DFT results

Calculations on the reaction O-H* + HfCp2Me2 → O-Hf(C5H5)2Me* + CH4 (HfCp2Me2 = bis(cyclopentadienyl)dimethylhafnium) at a full inhibitor layer of butanethiol (bound by BuSH + OH* → C4H9S* + H2O; 3.3 per nm²) on amorphous HfO2 with 6.7 OH per nm² (1.19 nm² cell) with HSE06-D3(BJ)//r2SCAN+rVV10 (remark: not checked against measurements; a surface atom is drawn up, over an unknown barrier; one patch of a glass that a learned potential made; the separated products may be too high) yield a ΔE, separated reactants → separated products of -0.69 eV.
With rev-vdW-DF2, we obtain for the reaction Al(C2H5)F2* → AlF2* + C2H5* on Al/Rh-terminated RhAl(110) (remark: this method puts whole depositions too far uphill) a reaction energy with each species adsorbed separately of 0.10 eV.